First-principles data

Q: What does GGA-PBE give for a (111)-oriented surface of cubic Laves phase LaRu2?
A: The surface energy per unit area is 1.2 J m⁻².

Task: estimate the r2SCAN+rVV10 result for a (0001)-oriented surface of trigonal InSnAsO6 in P312.
Answer: surface energy per unit area 1.4 J m⁻²

Task: estimate the r²SCAN result for a (0001)-oriented surface of hexagonal AcMgSi in P6_3/mmc.
Answer: surface energy per unit area 0.8 J m⁻²

Q: What does r2SCAN+rVV10 give for a (101)-oriented surface of tetragonal Na4Li2SnO5 in I4mm?
A: The surface energy per unit area is 0.8 J m⁻².

Task: estimate the r2SCAN+rVV10 result for a (100)-oriented surface of cubic PaIn3 in Pm-3m.
Answer: surface energy per unit area 1.3 J m⁻²

Q: What does r²SCAN give for a (001)-oriented surface of tetragonal La2RuRhGe2 in P-4m2?
A: The surface energy per unit area is 0.4 J m⁻².

Q: What does r2SCAN+rVV10 give for the (01-12) surface of Na3NbI2F6 in P-3 (another cut) (remark: may be polar)?
A: The surface energy per unit area is 0.6 J m⁻².

Q: What does r²SCAN give for a (10-17)-oriented surface of rhombohedral BaTh3Au2Ge4 in R-3m?
A: The surface energy per unit area is 1.0 J m⁻².

Task: estimate the r2SCAN+rVV10 result for a (10-10)-oriented surface of 2H-SiC.
Answer: surface energy per unit area 2.8 J m⁻²
Experiment gives SiC (hexagonal, P63mc) a mean surface energy of 3 J/m².

Task: estimate the GGA-PBE result for a (001)-oriented surface of tetragonal CsRhPb4 in P4/nbm (another cut).
Answer: surface energy per unit area 0.2 J m⁻²

Q: What does r²SCAN give for a (110)-oriented surface of monoclinic Nb3Os2CuSn3 in Cc (remark: may be polar)?
A: The surface energy per unit area is 1.9 J m⁻².

Q: What does r2SCAN+rVV10 give for the (001) surface of IrF3 in C2/m?
A: The surface energy per unit area is 0.1 J m⁻².

Task: estimate the r²SCAN result for a (001)-oriented surface of orthorhombic RaNiSi in Pnma (no spin).
Answer: surface energy per unit area 0.5 J m⁻²

Task: estimate the r²SCAN result for a (0001)-oriented surface of rhombohedral LiCuNb2S4 in R-3m.
Answer: surface energy per unit area 0.6 J m⁻²

Task: estimate the r²SCAN result for a (10-12)-oriented surface of trigonal Mg2BeF6 in P-31m.
Answer: surface energy per unit area 0.2 J m⁻²

Q: What does r2SCAN+rVV10 give for a (110)-oriented surface of cubic ScRu2Sb in Fm-3m?
A: The surface energy per unit area is 2.1 J m⁻².

Q: What does r2SCAN+rVV10 give for the (211) surface of KRaAs in F-43m (remark: may be polar)?
A: The surface energy per unit area is 0.6 J m⁻².

Task: estimate the r2SCAN+rVV10 result for a (20-21)-oriented surface of hexagonal LiYSi in P-62m.
Answer: surface energy per unit area 1.4 J m⁻²

Q: What does r2SCAN+rVV10 give for the (001) surface of Ca3OsC in Pmmm?
A: The surface energy per unit area is 0.5 J m⁻².

Task: estimate the r2SCAN+rVV10 result for a (0001)-oriented surface of rhombohedral RbCu2Si in R-3m (another cut).
Answer: surface energy per unit area 0.7 J m⁻²

Task: estimate the r2SCAN+rVV10 result for the (01-12) surface of BaGaSnH in P3m1 (remark: may be polar).
Answer: surface energy per unit area 0.9 J m⁻²

Task: estimate the r2SCAN+rVV10 result for the (001) surface of Cs2Cu4O3 in C2/m.
Answer: surface energy per unit area 0.3 J m⁻²

Q: What does r2SCAN+rVV10 give for a (100)-oriented surface of zinc-blende GaAs?
A: The surface energy per unit area is 1.1 J m⁻².
In experiments on GaAs (F-43m), the surface energy is 0.73 J/m² (single crystal, (110) face, indentation bend fracture).

Q: What does r²SCAN give for a (010)-oriented surface of orthorhombic LaNiH4 in Cmcm (no spin)?
A: The surface energy per unit area is 0.7 J m⁻².